formula & symmetry & method & remark & ΔH_f [eV/atom] \\
\hline
Ti4Rh4AsP3 & P-43m & HSE06 & - & -1.21 \\
Mg4ZnIn5 & P4/mmm & HSE06 & doubtful: it includes the strain energy of another functional's geometry & -0.08 \\
TiPd2Au4 & C2/m & HSE06 & doubtful: it includes the strain energy of another functional's geometry & -0.36 \\
RbCdSbBr5Cl & P1 & optPBE-vdW & doubtful: it relaxed to a cell whose proportions differ from the given one's by over 8% & -1.27 \\